Calculations on Sr2GeO4 (space group Ama2, no. 40) with evGW0@PBEsol yield a theoretical maximum gap around the Fermi energy of 5.407 eV and a theoretical gap between the highest occupied and lowest unoccupied levels of 5.407 eV.

With TASK, we obtain for the (100) surface of Li2WO4-IV (space group C2/c) (9.8 Å film) a valence band maximum below the vacuum level of 6.0 eV.

Calculations on Ca2Pd2Al4SiGe (space group Amm2, no. 38) with rMS-RPBEl yield an atomic volume of 19 Å^3/atom.

Calculations on La substituting for Ca in Ca2TeF2 (space group I4/mmm) (1 in 10) with vdW-DF-cx (remark: doubtful: it includes the strain energy of another functional's geometry) yield an energy of substitution of 1.0 eV.

With r²SCAN+rVV10, we obtain for a Mn dopant on a Ru site in B2 TiRu (space group Pm-3m, no. 221) (on 1 of 16 sublattice sites) (remark: doubtful) an energy of substitution of 1.2 eV.

Calculations on neutral Li at an interstitial site in NaLaTi2O6 (space group Pmn21, no. 31) (supercell size: 40 atoms) with PBEsol (remark: doubtful) yield a net magnetic moment of the simulation cell (spin only) of 0.324 Bohr magnetons and a largest local spin magnetic moment μ_spin of 0.039 Bohr magnetons.

Calculations on Li2ZnCdAs2 (space group P-4m2) with PET-MAD-S 1.6 (machine-learned potential) yield a G_VRH of 38.34 GPa, a Hill-averaged Young's modulus of 93.27 GPa, an elastic constant C11 of 109.8 GPa, an elastic constant C12 of 21.46 GPa, an elastic constant C13 of 32.97 GPa and an elastic constant C33 of 99.08 GPa.

With r²SCAN, we obtain for a sheet of Sb2SeTe2 an a-axis length of 4.209 Å, a b lattice parameter of 7.278 Å and a thickness between the outermost atoms of 7.534 Å.

Calculations on a W dopant on a Mn site in TiVCrMn (space group P4mm, no. 99) (on 1 of 8 sublattice sites) with HSE06 (remark: doubtful: this method may have relaxed the cell to another structure than the given one) yield a D(E) averaged from about 0.4 eV below to about 0.4 eV above EF of 0.768 states/eV per atom.

Calculations on the (10-10) surface of AgCuF6 (space group R-3, no. 148) (4.5 Å slab) with r²SCAN+rVV10 yield a CBM depth below vacuum of 8.3 eV.

With r²SCAN, we obtain for the (010) surface of PbBrI (space group Pnma) (11.2 Å film) a nearest-neighbor distance averaged over all atoms of 2.969 Å, a height difference between the highest and lowest nuclei in the film of 11.42 Å and a smallest interatomic separation of 2.735 Å.

Calculations on palmierite-type Sr3V2O8 with HSE06+BSE yield an Eb^exc of the direct-exciton ground state of 1.978 eV, a lowest bright exciton energy of 3.641 eV and a refractive index at λ = 589 nm from the Bethe–Salpeter equation of 1.974.